DFT results

- hexagonal SrNiO3, at 6 GPa: HSE calculated smallest valence-to-conduction band gap at the same k-point 3.198 eV, median ħω of optical transitions 5.542 eV
- Cu2CdSiS2Se2 (space group C2): PBE0 calculated smallest valence-to-conduction band gap at the same k-point 2.559 eV
- MnNi2Al3 (space group P4/mmm): r²SCAN (remark: not the ground state; doubtful) isotropic shear modulus μ (Hill approximation) 74.63 GPa, isotropic Young's modulus in the Voigt–Reuss–Hill (VRH) scheme 187.7 GPa, stiffness matrix element C11 189.6 GPa, stiffness matrix element C12 86.20 GPa, stiffness matrix element C13 112.5 GPa, stiffness matrix element C33 158.5 GPa
- C6H8Br2N2Ni (space group P2/c): r²SCAN+rVV10 ρ_calc 2.418 g/cm³, nearest-neighbor distance averaged over all atoms 1.271 Å, cell parameter a 7.111 Å, lattice parameter b 10.44 Å, unit cell dimension c 6.873 Å, ∠(a, c) of the conventional cell 118.4 degrees